Computed values

amorphous phase of In-Ga-Zn-O with 3:1:1 cation stoichiometry, O atom (bonded to 2 In, 1 Ga and 1 Zn at 1.87 to 2.33 Å), no defects, quench #1 by HSE06 on r2SCAN geometries (remark: such values missed their lab check; a learned potential made the glass) → ¹⁷O QCC (C_Q) 4.31 MHz
16-formula-unit anatase TiO2 supercell with 1 Hf substituted for Ti, stress-free, space group P-4m2, the ideal anatase cell's axes a ≤ b, single domain at 0 K and fixed strain by DFT (LDA) (remark: the same calculation in r2SCAN+rVV10 missed its lab check) → large-signal permittivity along b over ±1 MV/cm 55.1, electric-field-induced polarisation in the b direction under 1 MV/cm 4.79 μC cm⁻², ESD at 1 MV/cm along b 2.37 J/cm³